Simulation summary

crystal  space group  theory  first-neighbor distance r(Al–Al) [Å]  NN Ba–Sn separation [Å]  NN Sr–Al separation [Å]  NN Ba–Al separation [Å]
Ba3Sr2Al5Sn  P-6m2  DFT-r2SCAN  2.70  3.45  3.45  3.56